Calculated properties

At the r2SCAN ΔSCF on r2SCAN+rVV10 geometries level, a C atom (in C5H10O2; bonded to 3 H and C; one of 3 alike) of reacted tBuCOOH (turned into C6H13O2 (with CH3 from the slab, on Si)) on am-SiO2 with a surface concentration of 4.1 Si-CH3 moieties per nm² (surface coverage 0.69 nm⁻²) (remark: not checked against measurements; one small patch, and a learned potential made the glass; other products may be lower) shows a core-level C 1s binding-energy shift (relative to C bonded to 3 H and C in gaseous tBuCOOH, a mean over 3 such atoms) of -1.14 eV, an initial-state part of the C 1s shift (relative to C bonded to 3 H and C in gaseous tBuCOOH, a mean over 3 such atoms) of -0.42 eV and a final-state (screening) part of the C 1s shift (relative to C bonded to 3 H and C in gaseous tBuCOOH, a mean over 3 such atoms) of -0.72 eV.
According to dielectric-dependent range-separated hybrid r2SCAN, free-standing Janus MoSSe ML (2H) containing Cr at one Mo site has an equilibrium charge state at midgap of 0.00 e, a highest thermodynamically stable charge state of 1 e and a smallest stable q (signed) of -1 e.
According to r2SCAN+rVV10, an unsupported (11-20) nanosheet of 10 cation layers taken from the wurtzite polymorph of AlN (P6_3mc) (each surface carrying 4 added H2O per 27 Å²) (remark: not checked against measurements) has a tensile (+) or compressive (−) surface stress along the cell's 4.97 Å axis of -1.09 N/m, a surface stress component perpendicular to the 4.97 Å axis (positive in tension) of 1.30 N/m and a magnitude of the surface stress fxy (x along the 4.97 Å cell edge) of 0.00 N/m.
According to HSE06 (partly with r2SCAN force constants) + T-matrix and Boltzmann transport, V on Al's site in alpha-Al2O3 in R-3c (charge +2, no free-carrier scattering, 1e20 defects/cm³, averaged over directions) (remark: the same calculation in r2SCAN missed its lab check on dopants that give free carriers) has a phonon thermal conductivity at 300 K with the defect's mass mismatch but unchanged force constants of 35.2 W/m·K.
According to ωB97M-V//r2SCAN+rVV10, the reaction Sn(acnac)3* + F* → Sn vacancy + SnF(acnac)3(g) (acnac = 4-iminopent-2-en-2-olate) at a top Sn atom (originally bonded to 5 O and 1 F) on surface-fluorinated rutile-type SnO2(110) with an areal F density of 9.3 nm⁻² (1.29 nm² surface cell) (remark: not checked against measurements; a state may be metastable; crowded by its periodic images; sensitive to the slab's thickness) has an energy cost of releasing the etch product from the surface into the gas phase of 4.30 eV.
According to DD-r2SCAN, a Zn substitutional next to a N substitutional (Zn(Si)–N(Si)) in Si (spin-polarized, total moment 1 μB at charge state 0 and 0 μB at charge state -1) (remark: from an extrapolated curve; such values missed their lab check) has a ΔE_rel at q = 0, initial geometry q = -1 of 0.10 eV and a Huang–Rhys factor S for relaxation in charge state 0 from the geometry of charge state -1 of 9.5.
According to LC-ωPBE-D3(BJ)/SMD//B3LYP-D4, NH3-mediated aqueous Si–O bond hydrolysis in the Si(NH2)2(OH)-OSiH3 cluster model of SiO_xN_y (3 additional explicit water molecules, 1 M etchant, associative mechanism) (remark: this method missed its lab check) has a reactant-complex free energy at 25 °C, referenced to the free reactants of 22.5 kJ/mol, a Gibbs energy of activation for TS1 measured from the separated reactants (Si-O formation and H transfer, 25 °C) of 48.8 kJ/mol, a relative free energy ΔG of the adduct IM1 at 25 °C (separated reactants taken as zero) of 8.9 kJ/mol, a relative Gibbs energy of TS2 (hydrogen transfer, 25 °C, separated reactants as zero) of 23.2 kJ/mol, a ΔG(IM2) relative to isolated reactants (adduct, T = 25 °C) of -19.1 kJ/mol and a Gibbs energy ΔG of transition state 3 (involving 2 hydrogen transfers) at 25 °C referenced to the reactants at infinite separation of 24.2 kJ/mol.
According to DD-PBE0 on HSE06 geometries, Si at the Hf position next to In at the Hf position (Si(Hf)–In(Hf)) in monoclinic HfO2 in P21/c, no. 14 (charge 0, spin 1/2, about C1 symmetry, nucleus: Hf with 7 O at 2.02 to 2.33 Å, 3.54 Å from the atom with the most spin) (remark: a lower, rearranged state exists; the isotropic part lacks core polarization) has an A_iso(¹⁷⁷Hf) of -9.26 MHz and a ¹⁷⁷Hf anisotropic hyperfine parameter b (A∥ = a + 2b) of 0.70 MHz.